PBEsol gives the band of the bend of SiH bonded to Ge and two Si (the lower in wavenumber of 2 such; one mode per cell) at the reacting site before the step H* + Cl* → HCl(g) (at the two atoms of one dimer (Si-H and Ge-Cl)) on otherwise clean Si(001)-2×1 (2.4 nm² cell) (remark: not checked against measurements) a surface-normal component of the infrared intensity per cell of 0.0 km/mol. rev-vdW-DF2 gives the band of the O-H stretch of OH bonded to Si (2 modes per cell) at the reacting site before the step O-H* + SiH2I2 → O-SiH2I* + HI on α-cristobalite SiO2(101) with 4.9 single silanols per nm² (1.6 nm² cell) (remark: not checked against measurements) a surface-normal component of the infrared intensity per cell of 6.0 km/mol.